RPBE//rev-vdW-DF2 run on CH2C(CH2)C(CH)CH adsorbed on Ru/Si-terminated CsCl-type RuSi(110) (remark: the same calculation in rev-vdW-DF2 missed its lab check; the surface itself rearranges) finished: formation energy (against CH4(g) and H2(g)) = 9.11 eV
transition-state theory on ωB97M-V//r²SCAN+rVV10 run on methyl-functionalized amorphous SiO2 (model of SiOCH) with 2.8 Si-CH3/nm² and 1.4 OH/nm², reaction O-H* + HfCp2Cl2 → O-Hf(C5H5)Cl2* + CpH (HfCp2Cl2 = dichlorobis(cyclopentadienyl)hafnium), 1.45 nm² slab cell, gas phase at 10 Pa (remark: r2SCAN+rVV10 missed its lab check on sticking probabilities; a lower path may exist; one patch of a glass that a learned potential made; the slab may have a lower form; with estimated vibrations) finished: log10 of the net rate per site in s⁻¹, ignoring competing reactions (150 °C) = -7.8, log10 of the net rate per site in s⁻¹, ignoring competing reactions (250 °C) = -6.8, log10 of the net rate per site in s⁻¹, ignoring competing reactions (350 °C) = -6.2, log10 of the net rate per site in s⁻¹, ignoring competing reactions (450 °C) = -5.7